Computed values

trigonal TiSnS4 (P-3m1), -0.8% equibiaxial strain in (0001); SevenNet-0+D3(BJ) (machine-learned potential) (remark: without LO-TO splitting); ω_max(Γ) 346 cm-1